Mo₂TlO₂Cl₇ (P1̄), neutral molybdenum self-interstitial (Moᵢ), 24-atom cell | DFT-PBEsol (remark: doubtful: the result may have an error that comes from the set-up or the analysis) | largest local spin magnetic moment μ_spin: 1.488 Bohr magnetons
Al₂Ca₃Si₂ (Immm) | optPBE-vdW (remark: doubtful: it includes the strain energy of another functional's geometry) | formation energy: -0.50 eV atom⁻¹
ZnCd₂MgTe₄ (R3m), phosphorus at the tellurium position (P_Te) (next to 1 Cd and 3 Zn), 1 in 16 | DFT-HSE06 (remark: doubtful: the k-mesh, or the interpolation on it, may be too coarse) | calculated largest spacing between adjacent energy levels near the Fermi level: 1.814 eV
Sn₃ZnMgO₈ (Cm), neutral tin vacancy (V_Sn) (site 1 of 2), 26-atom cell, from the pure elements | MACE-MPA-0 (machine-learned potential) | energy of formation: 9.75 eV
In5As2Sb3 (Imm2), (100) surface, 9.0 Å film | MACE-MPA-0 (machine-learned potential) | E_surf: 0.40 J/m2
(100)-oriented Fe₂LaPN surface (Cmcm), 7.5 Å film | DFT-HSE06 (remark: doubtful: it includes the strain energy of another functional's geometry) | E_surf: 1.58 J/m2
Ba₅SbP₂ (Fmmm), neutral phosphorus vacancy (V_P), 32-atom cell, from the pure elements | DFT-r2SCAN | energy of formation: 3.62 eV
NiIr₂Ru₃ (P3m1) | DFT-PBEsol | formation energy: 0.04 eV atom⁻¹
MnRb₃H₅ (I4/mcm), neutral hydrogen vacancy (V_H) (1-fold site), 36-atom cell, from the pure elements | r2SCAN+rVV10 (remark: not the ground state; doubtful: it includes the strain energy of another functional's geometry) | energy of formation: 1.32 eV
(110)-oriented Rh₂CrTe₄ surface (C2/m), 3.8 Å film | DFT-r2SCAN | electronic DOS in a window of about ±0.2 eV centered on the Fermi energy: 0.515 states/eV per atom | spin polarization P close to the Fermi level: 16.68 % | largest local spin magnetic moment μ_spin: 3.763 Bohr magnetons
SnLa₂O₅ (Pbam) | r2SCAN+rVV10 | cell volume per atom: 13.5 Å³/atom
Ca3PdIn3Ge2 (P-62m) | DFT-HSE06 | calculated E_gap: 0.00 eV
BiYO₄ (P2/c) | DFT-r2SCAN | unit-cell parameter a: 5.253 Å | length of lattice vector b: 5.510 Å | cell parameter along the c axis: 5.468 Å | crystal density: 7.617 g/cc | average distance from each atom to its closest neighbor: 2.091 Å | conventional-cell β: 94.48 °
(110)-oriented WVSi₄ surface (P4/mmm), 9.0 Å film | DFT-PBEsol | E_surf: 2.46 J/m2
cubic In₂Ge₂O₇, sodium at the germanium position (Na_Ge), 1 in 8 | DFT-HSE06 | calculated largest spacing between adjacent energy levels near the Fermi level: 1.441 eV | calculated ε(lowest unoccupied) − ε(highest occupied): 0.411 eV | cell spin magnetic moment: 3 Bohr magnetons | largest local spin magnetic moment μ_spin: 0.452 Bohr magnetons [experiment: undoped In2Ge2O7 (C2/m): band gap 4.43 eV]
SnSi₇Ge₈ (P3m1), neutral antisite tin on the silicon sublattice (Sn_Si) (site 1 of 3), 32-atom cell, from the pure elements | rev-vdW-DF2 (remark: doubtful: it includes the strain energy of another functional's geometry) | energy of formation: 0.38 eV
V₃Ti₅C₄ (Cm), neutral titanium vacancy (Vac_Ti) (site 4 of 5), 36-atom cell | DFT-r2SCAN | mean outward relaxation of the nearest neighbours around the defect: 0.053 Å | largest displacement of a host atom: 0.115 Å
FeSi₂ (Cmce) | DFT-HSE06 | calculated largest spacing between adjacent energy levels near the Fermi level: 1.438 eV | calculated ε(lowest unoccupied) − ε(highest occupied): 1.438 eV [experiment: band gap 0.88 eV (thermal gap, extrapolated to 0 K, intrinsic resistivity)]
Ag₅Pd₂La₄ (P2/m) | DFT-r2SCAN | minimum nearest-neighbour distance: 2.783 Å
In2AlP3 (Cm), (010) surface, 12.2 Å film | TASK | electron affinity (EA): 3.66 eV
Ga₂In₅ZnPt₈ (Amm2) | PET-OMAD-S (machine-learned potential) (remark: doubtful: the cell and its end members may not have kept one structure) | mixing enthalpy with respect to I4/mmm Pt₄Zn₃Ga and I4/mmm Pt₄In₃Ga: 17.06 meV per atom
NaFrS (Cmcm) | DFT-HSE06 | direction-averaged hole mass m_h (harmonic mean): 1.189 mₑ
AuAg₂Pd₅ (Cmmm) | DFT-PBEsol | polycrystalline P-wave velocity: 4.365 km s⁻¹ | transverse wave speed c_T in a polycrystalline solid: 1.987 km s⁻¹ | Debye temperature (elastic): 268.6 K
ZnAg₂Br₄ (P4̄2m) | HLE17 | effective mass of electrons: 0.39 mₑ